DFT results

Formula & Space group & System & Functional & Average O–Si bond length (2 bonds of the defect O, 64-site supercell, single k-point) [Å] & net spin magnetic moment [Bohr magnetons] \\
\hline
diamond cubic Si & Fd-3m & In on Si's site next to interstitial O, charge 0, Cs symmetry & r2SCAN meta-GGA & 1.631 & 1 \\